First-principles data

According to detailed balance with unit sticking on rev-vdW-DF2, AlCl₃ adsorbed on the Al/Ru-terminated RuAl(110) surface (remark: this method missed its lab check on binding energies) has a log10 of the desorption rate constant in s⁻¹ (200 °C) of -7.3, a log10 of the desorption rate constant in s⁻¹ (300 °C) of -3.2 and a log10 of the desorption rate constant in s⁻¹ (400 °C) of -0.4.